Simulation summary

When Na<sub>2</sub>LiSb (Fm-3m) is calculated with r2SCAN+D4 (remark: doubtful: it includes the strain energy of another functional's geometry), the energy of mixing from Li3Sb and Na3Sb in the Fm-3m structure is 106.5 meV/atom.
When Na<sub>5</sub>LiSb<sub>2</sub> (P4/mmm) is calculated with PBEsol (remark: doubtful: the cell and its end members may not have kept one structure), the energy of mixing from Li3Sb and Na3Sb in the Fm-3m structure is 55.53 meV/atom.
When NaLi<sub>2</sub>Sb (Fm-3m) is calculated with PET-OMat-S+D3(BJ) (machine-learned potential), the energy of mixing from Li3Sb and Na3Sb in the Fm-3m structure is -22.93 meV/atom.